[r2SCAN meta-GGA] YCuMnGe2 in I-4m2, uniaxial strain ∥ [110]: -0.75%: average transverse strain = 0.210 %